NbPt12Zn3 [P4/mmm], Ga substituting for Pt (site 2 of 5), 1 in 24 by r2SCAN+rVV10 -> DOS within ~0.4 eV of E_F 0.565 states/eV per atom